Calculated properties

Task: estimate the HSE06 with r2SCAN's spin-orbit shift result for monolayer MoTeS stacked on monolayer platinum disulfide.
Answer: computed lower sheet's gap 2.62 eV and computed upper sheet's gap 1.49 eV

Task: estimate the HSE06 with r2SCAN's spin-orbit shift result for monolayer HfSSe stacked on monolayer PtSeTe (remark: unreliable, as it has next to no gap).
Answer: computed lower sheet's gap 1.13 eV and computed upper sheet's gap 1.41 eV